Computed values

| formula | space group | case | method | remark | result |
|---|---|---|---|---|---|
| Cl transfer to the surface, SiClOC(CH3)(CHC(CH3)(O))* → SiOC(CH3)(CHC(CH3)(O))* + Cl*, on Ni/Si-terminated NiSi(111) | - | - | optB88-vdW//rev-vdW-DF2 | the same calculation in rev-vdW-DF2 missed its lab check | E_TS − E_IS, with the adsorbed reactant as initial state 0.78 eV |
| amorphous InGaZnO4 generated with a cooling rate of 270 K/ps | - | O atom (bonded to 1 In and 2 Ga at 1.83 to 2.38 Å), sample 6, generated by quenching, no defect introduced | r²SCAN with semicore states | such values missed their lab check; a learned potential made the glass | ¹⁷O quadrupole coupling constant (C_Q) 5.79 MHz |
| amorphous WO3 with an OH density of 4.1 nm⁻², as a model of native W oxide | - | inhibitor layer of butanethiol (bound by BuSH + OH* → C4H9S* + H2O), 1.46 nm² supercell | rev-vdW-DF2//r²SCAN+rVV10 | r2SCAN+rVV10 missed its lab check on layers' densities and losses; one patch of a glass that a learned potential made; the full layer is unfavourable at 200 °C and 100 Pa; this layer may not form | saturation density of molecules, until sites are exhausted or further molecules bind over 0.5 eV more weakly than the first 4.1 molecules per nm² |
| pair of neutral Y and La atoms in vacuum | - | lowest-lying state found, taken as positive with the positive pole at La | scalar-relativistic r²SCAN | - | μ(R = 0.35 Å) -2.78 D; μ(R = 0.4 Å) -3.28 D; μ(R = 0.45 Å) -3.01 D; μ(R = 0.5 Å) -1.72 D; μ(R = 0.6 Å) -1.29 D; μ(R = 0.7 Å) -1.53 D |
| near-interface H interstitial at Al2O3 on GaN(0001) | - | Al2O3/GaN(000-1) (N face) interface 2, 5.1 Å into the GaN, 1 N bonded at q = +1, 3 Ga bonded at q = -1 | HISS | one site in one model; one charge is only metastable; the same calculation in HSE06 missed its lab check | +1/0 trap level above the GaN valence band edge 4.31 eV |
| N2H4 adsorption complex on an isolated two-dimensional WSe2 single layer | - | molecular adsorption, coverage 0.66 nm⁻² | RPBE-D3//r²SCAN+rVV10 | not checked against measurements | adsorption energy E_ads (negative = exothermic) -0.28 eV |
| amorphous MoO3 with 4.1 OH per nm² (a model of molybdenum's native oxide) | - | tetrakis(ethylmethylamido)hafnium adsorbed, 1.46 nm² cell | r²SCAN+rVV10 | an electron probably moves on adsorption; one patch of a glass that a learned potential made | minimum Hf(molecule)–O(surface) distance 2.19 angstrom; maximum adsorption-induced Hf–N bond stretching in the molecule 4 %; net molecular charge in the adsorbed state (Bader partitioning) 0.96 e |
| single nitrogen solute atom on a substitutional site 3.1 Å below the (100) surface of tungsten | - | nitrogen relaxes away from the ideal site | RPBE on rescaled rev-vdW-DF2 geometries | the same calculation in rev-vdW-DF2 missed its lab check on pure metals | substitutional incorporation energy (N source: gaseous NH3 minus 3/2 H2, W sink: crystalline W) 3.24 eV; E_seg (vs. equivalent site 4.6 Å deep, negative when this site is preferred) -0.05 eV |
| reaction in water of the OH⁻ anion with the silicon nitride model compound Si(NHSiH3)2(NH2)-NH2 to break the Si–N bond | - | associative attack at 1 molar etchant, with 3 more water molecules included explicitly | LC-ωPBE-D3(BJ)/SMD//B3LYP-D4 | this method missed its lab check; the change with temperature is unreliable; ωB97M-V's Si-N barriers are far below those from measured etch rates | log10 of the Eyring rate constant per bond (s⁻¹) at 80 °C and 1 M etchant 1.7 |
| antipolar orthorhombic (Pbca) HfO2 with Dy on 6.25% of the cation sites and compensating vacancies on 1.56% of the O sites | - | stress-free, one quasi-random Hf30Dy2O63 cell | DFT (PBEsol) | not checked against measurements | energy relative to the polar orthorhombic Pca2_1 phase -11.1 meV per formula unit |
| free-standing (010) slab of antipolar orthorhombic (Pbca) Hf0.5Zr0.5O2 with 8 cation layers | - | indexed with a = 10.0 Å, b = 5.2 Å, c = 5.1 Å, alternating Hf/Zr layers, no adsorbates | r²SCAN+rVV10 | not checked against measurements; the k-mesh can miss a band edge | depth of the bulk conduction band minimum below the higher of the two surface vacuum levels 4.67 eV; electron affinity measured from the bulk E_C to the lower of the two surface vacuum levels 3.70 eV |
| monoclinic ZrO2(-111), hydroxylated (4.5 bridging OH per nm²) | - | MoO2Cl2 adsorbed on a full inhibitor layer of bis(dimethylamino)dimethylsilane (bound by SiMe2(NMe2)2 + H* → SiC4H12N* + C2H7N; 2.3 per nm²), less one molecule per cell,, 1.33 nm² supercell | transition-state theory on optB88-vdW//r²SCAN+rVV10 | not checked against measurements; with estimated vibrations | activation energy for molecular desorption from the Arrhenius equation at 400 °C 2.51 eV; log10(k_des/s⁻¹) for molecular desorption at 250 °C -5.5; log10(k_des/s⁻¹) for molecular desorption at 400 °C -0.1; log10(k_des/s⁻¹) for molecular desorption at 550 °C 3.3 |
| β-Si3N4 | P6_3/m | Mn-on-Si substitution (MnSi), charge 0, spin 3/2, about Cs symmetry, nucleus: Si with 4 N at 1.72 to 1.74 Å, 3.07 Å from the atom with the most spin | PBEsol on HSE06 geometries | - | ∫(ρ↑ − ρ↓) dV over the atom's Voronoi cell 0.013 electrons |
| nitrogen substituting for oxygen in amorphous indium gallium oxide with In:Ga = 1:1 | - | on a host O site, original nearest neighbours Ga (1.84 Å), Ga (1.85 Å) and In (2.18 Å) | HSE06 (relaxed in HSE06) | a learned potential made the glass; not checked against measurements, and a related check on crystals missed; one site in one model | correlation energy U 0.48 eV |
| clean GaN(000-1) surface with gallium adatoms in a (2×2) arrangement | - | reaction GaCH3(g) → GaCH3* (adsorption of a growth species), 1.05 nm² surface cell | HSE06-D3(BJ)//r²SCAN+rVV10 | not checked against measurements; a bond of the slab itself opens; includes a rearrangement of the surface | adsorption energy (negative values indicate binding) -3.64 eV |
| yttrium-doped ZrO2, monoclinic P21/c polymorph, 6.25% cation-site substitution, 1.56% of O sites vacant as compensation | - | epitaxially strained to the (001) plane of the polar phase at +2% biaxial strain, in its own lowest-energy orientation, single Zr30Y2O63 SQS | r²SCAN+rVV10 | not checked against measurements | smallest pseudocubic lattice constant 5.178 angstrom; middle pseudocubic lattice parameter 5.181 angstrom; pseudocubic long-axis length 5.386 angstrom |
| cubic TaC | Fm-3m | Cl hopping between interstitial positions, kick-out configuration with Cl in place of C at the energy minimum, taken at the highest saddle for 3D migration, with 4 C and 3 Ta around Cl | r2SCAN meta-GGA | - | lower vibrational energy ħω of Cl perpendicular to the migration path (host atoms fixed) 61 meV; energy ħω of the higher of the two Cl modes transverse to the diffusion path (frozen lattice) 61 meV |
| gas-phase ion-pair formation e⁻ + ZnMe(StBu) → Zn(StBu)⁺ + CH3⁻ + e⁻ | - | - | r²SCAN-D4//ωB97X-D3(BJ) | not checked against measurements | thermodynamic threshold energy at 0 K 10.62 eV |
| polar orthorhombic (Pca21) ZrO2 with Ba on 3.12% of the cation sites and compensating vacancies on 1.56% of the O sites | - | Zr31BaO63 SQS (one configuration), (111) film, in-plane strain -3% biaxial, single domain, long axis labelled 1, polarization axis labelled 3 with its sense taken from the fluorite parent | r²SCAN+rVV10 | not checked against measurements | stiffness matrix element C11 415 GPa; stiffness matrix element C22 359 GPa; stiffness matrix element C33 329 GPa; stiffness matrix element C23 115 GPa; stiffness matrix element C13 130 GPa; stiffness matrix element C12 174 GPa |
| bixbyite In2O3 | Ia-3 | F–N defect pair (FO–NO), charge +1, spin 1/2, about C1 symmetry, nucleus: O with 4 In at 2.17 to 2.22 Å, 2.91 Å from the atom with the most spin | HSE06 hybrid DFT | - | site-projected net spin of p character (PAW sphere) 0.035 electrons |
| the gas-phase dissociative ionization e⁻ + RuF(NH2) → RuF⁺ + NH2 + 2 e⁻ | - | - | ωB97M-V//ωB97X-D3(BJ) | not checked against measurements | thermodynamic threshold energy at 0 K 11.52 eV |
| bare Mo(110) | - | tricarbonyl(trimethylenemethane)ruthenium adsorbed on a full inhibitor layer of aniline (bound by aniline → C6H6N* + ½ H2; 2.6 per nm²), 1.54 nm² cell, gas at 10 Pa | transition-state theory on optB88-vdW//r²SCAN+rVV10 | not checked against measurements; with estimated vibrations | base-10 logarithm of the equilibrium fractional coverage of the intact adsorbate at 250 °C, without reactions -8.7 |
| gas-phase reaction Ta(OMe)5 → TaH(OMe)4 + HCHO | - | - | ωB97M(2)//PBE0-D3(BJ) | not checked against measurements; the saddle lies below the separated products | ΔH^‡(298 K), single step 199.8 kJ mol⁻¹ |
| gaseous Al2Cl6 | - | - | PBE0-D3(BJ) | - | shortest Al-Cl bond length (center to ligand) 2.074 angstrom; longest Al–Cl coordination distance at the Al center 2.264 angstrom; intrinsic atomic orbital (IAO) charge of the central Al atom 0.95 e; q_Bader(Al), central atom 2.42 e; through-space distance between the two central atoms 3.158 angstrom |